Computed values

Calculations on ScSi in Pnma with DFT (r2SCAN) (remark: metallic, and in good metals electrons carry most of the heat) yield a κe (Wiedemann–Franz, 300 K) of 39 W/(m·K), a Pugh's ductility index (B/G) of 1.34, a speed of longitudinal sound waves of 7.98 km s⁻¹, a transverse acoustic velocity of 4.88 km s⁻¹, a mean sound velocity vm of 5.39 km s⁻¹, a TD of 612 K and a theoretical minimum κL of 1.4 W/(m·K).
With r²SCAN+rVV10, we obtain for CsMgInAs2 in C2/m an E(VB) − E(VB−1) of 0.00 eV.